Simulation summary

hydroxylated m-ZrO2(-111) with 4.5 × 10¹⁴ bridging OH/cm², H2 adsorbed on a full inhibitor layer of aniline (bound by aniline + OH* → C6H6N* + H2O; 2.3 per nm²), 1.33 nm² cell, gas at 10 Pa | transition-state theory on ωB97M-V//r2SCAN+rVV10 (remark: r2SCAN+rVV10 missed its lab check on layers' densities and losses) | log10 θ_mol,eq (fractional, non-reactive) at 250 °C -7.7
a-Ta2O5 with a surface OH coverage of 4.7 per nm², (ethylcyclopentadienyl)(pyrrolyl)ruthenium adsorbed, 1.27 nm² cell, gas at 10 Pa | transition-state theory on ωB97M-V//r2SCAN+rVV10 (remark: not checked against measurements; one patch of a glass that a learned potential made; the slab has a lower form) | log10 θ_mol,eq (fractional, non-reactive) at 250 °C 0.0